Computed values

Crystal	Space group	System	Method	Remark	Result
CoSi	P213	free-standing 1.1 nm thick (100) film, 20 atomic layers, both faces Co/Si-terminated and cut 0.87 Å above the next Co/Si layer, with 5.2 O atoms/nm² adsorbed in an ordered layer on the top face	PBEsol on rescaled r2SCAN geometries	not checked against measurements	surface binding energy per adsorbed O atom with respect to ½ O2 (negative if favourable, not ZPE-corrected) -2.72 eV
wurtzite Zn0.67Mg0.33O with cerium substituted on 4.17% of cation sites and a compensating cation-vacancy concentration of 4.17% of cation sites	-	stress-free, one quasi-random Zn28Mg16Ce2O48 cell, single domain	r2SCAN meta-GGA	not checked against measurements	stiffness coefficient C11 171 GPa; stiffness coefficient C12 103 GPa; stiffness coefficient C13 89 GPa; stiffness coefficient C33 141 GPa; stiffness coefficient C44 42 GPa
TiPt8	I4/mmm, no. 139	-	r2SCAN + Boltzmann transport	this method missed its lab check	electron-phonon resistivity at 373 K along [100] 16.2 micro-ohm cm; electrical resistivity due to phonon scattering at 373 K, current along c 14.3 micro-ohm cm; direction-averaged phonon-limited resistivity at 373 K 15.5 micro-ohm cm
α-cristobalite SiO2(101) with 4.9 single silanols per nm²	-	C atom (in C7H11HfN; bonded to 3 H and N; one of 2 alike) of the adsorbed product of the step O-Hf(C5H5)(NMe2)2* + H → O-Hf(C5H5)(NMe2)* + HNMe2 (earlier: HfCp(NMe2)3 binds at O-H and loses NMe2 as HNMe2), coverage 0.61 per nm²	r2SCAN+rVV10	the product may have lower forms	length of the shortest carbon–hydrogen bond 1.09 Å; C-H bond length (max) 1.10 Å; C–N bond length 1.47 Å; height z (z = 0 at the top heavy atom of the adsorbate-free surface) 2.8 Å
MoB	I4_1/amd, no. 141	r2SCAN structure	HSE06 hybrid DFT	-	ballistic conductance per unit area across the (001) plane 0.575 ×10¹⁵ S/m²; ballistic conductance per unit area across the (100) plane 0.770 ×10¹⁵ S/m²; ballistic conductance per unit area across the (110) plane 0.755 ×10¹⁵ S/m²; ballistic conductance per unit area across the (101) plane 0.768 ×10¹⁵ S/m²; ballistic conductance per unit area across the (111) plane 0.752 ×10¹⁵ S/m²
amorphous indium gallium zinc oxide with an atomic ratio of In:Ga:Zn = 1:1:2	-	Zn atom (neighbours O at 1.97, 1.98, 2.01 and 2.02 Å; nearest metal Zn at 2.89 Å; 5.1 Å from the defect) at an O vacancy holding one H (charge 0; as H on metal; the missing O was bonded to 2 Ga and 1 Zn; nearest metals Ga at 1.9 Å, Zn at 2.5 Å, Ga at 2.7 Å, Zn at 3.1 Å and Zn at 3.2 Å)	HSE06 on r2SCAN geometries	not checked against measurements; a learned potential made the glass; the isotropic part lacks core polarization; this form is never the stable one in HSE06	a_iso(⁶⁷Zn) 18.5 MHz; principal ⁶⁷Zn hyperfine coupling constant of smallest magnitude 17.5 MHz; intermediate-magnitude principal component of the zinc-67 hyperfine interaction 17.7 MHz; largest-magnitude principal value of the ⁶⁷Zn hyperfine tensor 20.1 MHz
gas-phase reaction SnH2(NMe2)2 → SnH2(NMe2) + NMe2	-	-	r2SCAN-D4//PBE0-D3(BJ)	not checked against measurements	bond strength as the dissociation enthalpy at T = 298 K 205.2 kJ/mol
clean RuAl(110) slab	-	surface Ru atom (bonded to 6 Al and 4 Ru, and to O of the adsorbate; level with the adsorbate-free surface's top heavy atom) beside intact adsorbed MoOCl4, coverage 1.00 per nm²	r2SCAN on r2SCAN+rVV10 geometries	at best metastable, as a reacted form is lower	Ru Bader charge (ground state) -1.51 e; Q_Bader of Ru (final state, incl. core-hole charge) -1.36 e
gas-phase reaction B(nPr)Cl2 → BHCl2 + propene	-	-	r2SCAN-D4//PBE0-D3(BJ)	the same calculation in ωB97M-V missed its lab check	one-step enthalpy of the transition state relative to the reactants at 298 K 150.7 kJ/mol
bare Cu(111) slab	-	reaction [C5H4N]* + HfI4 → I* + [C5H4N]HfI3* at a full inhibitor layer of pyridine (bound by pyridine → C5H4N* + ½ H2; 4.7 per nm²), less one molecule per cell,, 1.48 nm² cell	optB88-vdW//r2SCAN+rVV10	not checked against measurements; a product has no bond to the surface, and might desorb	energy change of reaction from isolated reactants to adsorbed products -1.88 eV
gaseous VOCl2	-	name: dichlorooxovanadium	binary-encounter-Bethe (BEB) theory on Hartree-Fock orbitals with an ωB97M-V threshold	not checked against measurements; its ionization threshold is unsure; Hartree-Fock's electronic state may differ from DFT's	total electron ionization (EI) cross-section maximum 9.98 Å²; electron energy at which the ionization cross section peaks 79 eV
amorphous InGaZnO4 of low density (4.75 g/cm³)	-	nearest metal to an H on metal at an O vacancy holding two H (charge 0)	HSE06 ΔSCF on r2SCAN geometries	not checked against measurements; a learned potential made the glass	In 3d binding energy minus its mean over In atoms in the defect-free film, highest of 5 sites where the atom in question is In 0.23 eV; intersite spread in the chemical shift of the In 3d photoelectron binding energy (1σ, restricted to the 5 sites where that atom is In) 0.17 eV; Zn 2p binding energy minus its mean value in the defect-free film (averaged over 5 Zn sites) 0.05 eV; minimum Zn 2p core-level binding-energy shift over 5 Zn sites (relative to the Zn mean in the defect-free film) -0.54 eV; Zn 2p binding energy minus its mean over Zn atoms in the defect-free film, highest of 5 sites where the atom in question is Zn 0.43 eV; intersite spread in the chemical shift of the Zn 2p photoelectron binding energy (1σ, restricted to the 5 sites where that atom is Zn) 0.42 eV
interstitial H in a stack of amorphous HfO2 between Pt(111) electrodes	-	8.9 Å from the electrode's outer plane at interface 1, in the amorphous HfO2, 9.9×10¹³ per cm²	r2SCAN meta-GGA	one site in one model; the charge is unsure	q at EF of the electrode 1 e
pair of neutral Ca and Mn atoms in vacuum	-	lowest electronic state found, relative to the separate atoms	scalar-relativistic r2SCAN	not checked against measurements	interatomic potential at 1.1 Å 41.03 eV; interatomic potential at 1.2 Å 25.94 eV; interatomic potential at 1.3 Å 16.35 eV; interatomic potential at 1.4 Å 10.44 eV; interatomic potential at 1.5 Å 6.606 eV; interatomic potential at 1.6 Å 4.207 eV
4H-SiC	-	C_i-B_C pair, 4H polytype, charge -1, Cs symmetry, local vibrational mode: the 2nd highest of 3 found about its light atoms	r2SCAN meta-GGA	-	harmonic vibrational wavenumber 1070 cm-1; harmonic frequency with ¹³C substituted for ¹²C at the defect C atom 1041 cm-1
TaN(001)–amorphous Al2O3–TaN(001) junction with O added at an areal density of 4.8 nm⁻²	-	Al atom (bonded to 5 O at 1.80 to 2.06 Å and 1 N at 1.99 Å; 2.1 Å into the amorphous Al2O3 from the electrode's outer plane) in a stack	r2SCAN meta-GGA	one small model of the interface; the stack has a lower, rebuilt form	Al Bader charge (ground state) 2.59 e; core-hole-induced increase in on-site electron occupation for bands within about 1 eV of EF 0.02
unmodified molybdenum (110)	-	ordered monolayer of the phosphonic acid C11H25O3P (R-PO(OH)2 → RPO3H* + ½ H2, R = undecyl), 3.58 molecules per nm², 1 per cell	rev-vdW-DF2	this kind of calculation missed its lab check; such changes were mostly too negative	ΔΦ -1.95 eV
Br-loss channel forming TaOBr⁻ in DEA to gaseous TaOBr2	-	-	r2SCAN-D4//ωB97X-D3(BJ)	not checked against measurements; includes a large, rough spin-orbit shift	thermodynamic threshold energy at 0 K 2.88 eV
o-HfO2	Pca2_1, no. 29	Ru_i	HSE06 hybrid DFT	a lower state may be missing; a charge may not be stable; this method missed its lab check on levels	spectral width of the emission at T = 300 K (h⁺ capture, initial q = +1) 0.82 eV
Sr5Sn3	I4/mcm, no. 140	r2SCAN structure	r2SCAN meta-GGA	the structure isn't fully relaxed; its Fermi surface is small, so slight doping could change this greatly	ballistic conductance per unit area across the (001) plane 0.0148 ×10¹⁵ S/m²; ballistic conductance per unit area across the (100) plane 0.0227 ×10¹⁵ S/m²; ballistic conductance per unit area across the (110) plane 0.0230 ×10¹⁵ S/m²; ballistic conductance per unit area across the (101) plane 0.0219 ×10¹⁵ S/m²; ballistic conductance per unit area across the (111) plane 0.0224 ×10¹⁵ S/m²
pseudomorphic Mo film on the bare TiC(100) surface	-	-	r2SCAN+rVV10	-	lattice mismatch strain with respect to the film's own bcc (100) (positive for a film in tension) -2.8 %
H loss from CHOH* to give COH* and H* on the N-terminated (10-11) facet of epsilon-TaN	-	-	harmonic transition-state theory on r2SCAN+rVV10//rev-vdW-DF2	the same calculation in rev-vdW-DF2 missed its lab check on barriers	log10 of the forward rate constant in s⁻¹ at 200 °C 6.5; log10 of the forward rate constant in s⁻¹ at 300 °C 7.8; log10 of the forward rate constant in s⁻¹ at 400 °C 8.6; log10(k_rev/s⁻¹) at 300 °C, per site at unit coverages 2.9
gas-phase dissociation SnMe3(SiCl3)⁺ → SnMe3 + SiCl3⁺	-	-	ωB97M-V//ωB97X-D3(BJ)	not checked against measurements	D(0 K) 2.19 eV
aqueous cleavage of the Si-Cl bond of Si(SiH3)3-Cl (a cluster model of silicon after a halogen's etch) by water (helped by NH4⁺)	-	3 further explicit waters, etchant at 1 mol/L, direct path with no adduct	ωB97M-V/C-PCM//B3LYP-D4	this method missed its lab check	ΔG(separated reactants → reactant complex) at 25 °C 34.5 kJ/mol; Gibbs free energy of the transition state (Si–O formation, Si–Cl cleavage and H transfer) relative to the separated reactants at 25 °C 53.1 kJ/mol; ΔG of the product complex vs. separated reactants (25 °C) 28.8 kJ/mol